Compound  Functional  Remark  Harmonic free energy of adsorption at 10 Pa (200 °C) [eV]  Harmonic free energy of adsorption at 10 Pa (300 °C) [eV]  Harmonic free energy of adsorption at 10 Pa (400 °C) [eV]
Al(N(CH3)2)2I adsorbed on Al-terminated D0₂₃-ZrAl3(110)  rev-vdW-DF2  this method missed its lab check on binding energies; some starts fell apart, so it may be short-lived  -1.48  -1.15  -0.83
CO2 on the (100) surface of rhodium  rev-vdW-DF2  this method missed its lab check on binding energies  0.73  0.97  1.22